Calculated properties

PBEsol gives a substitutional Ga impurity at the Nb site in diniobium carbide (space group P-3m1) (sublattice concentration 1/18) a density of states within about 0.4 eV of the Fermi level of 0.478 states/eV per atom. r2SCAN predicts that a substitutional Ge impurity at the Ga site in ordered Sc₀.₇₅Ga₀.₂₅N (space group C2/m) (sublattice concentration 1/4) has a substitution energy of 1.7 eV. PBEsol predicts that neutral interstitial Ca in CaIn₂SnTe₄ (space group P2/m) (relative to the pure elements, supercell of 32 atoms) has a formation energy of -1.1 eV. PBEsol gives a substitutional W impurity at the Pt site (4-fold site) in diplatinum silicide (space group P31m) (sublattice concentration 1/18) a substitution energy of 2.4 eV. LDA gives ordered HfS₀.₂Se₁.₆Te₀.₂ (space group Cm) (remark: doubtful: the gap is so narrow that the bands may be inverted) an electron effective mass of 0.43 electron masses. r2SCAN predicts that a substitutional Sn impurity at the Nb site (5-fold site) in BaNb₄O₆ (space group P4/mmm) (sublattice concentration 1/16) has a lattice constant a of 4.207 Å, a lattice constant c of 8.198 Å, a mean distance from the doped site to its 5 nearest neighbours of 2.152 Å and a change in volume per atom of 0.518 %. r2SCAN predicts that a substitutional Fe impurity at the Ru site (site 4 of 4) in Ru₇Co (space group P-6m2) (dopant: Fe, 14.3%) has a density of states within about 0.4 eV of the Fermi level of 0.864 states/eV per atom, a spin polarisation near the Fermi level of -13.70 %, a net spin moment of the cell of 4.411 μB and a largest spin moment on one atom of 3.010 μB. r2SCAN predicts that a sheet of NbW4S8Se2 (space group Cm) (1 layer) has a work function of 5.8 eV. HSE06 predicts that a substitutional Na impurity at the Ta site in TaPd (space group P4/nmm) (sublattice concentration 1/16) has a density of states within about 0.4 eV of the Fermi level of 0.346 states/eV per atom. HSE06 gives the (11-20) surface of Ti4SnC2Se (space group P-6m2) (8.0 Å film) a work function of 3.9 eV. HSE06 predicts that Sc₂ZrN₃(001) (space group Immm) (14.3 Å thick film) has a work function of 2.1 eV. PBEsol predicts that Sr₄Au₂N(100) (space group I4/mmm) (5.1 Å thick film) has a work function of 2.6 eV.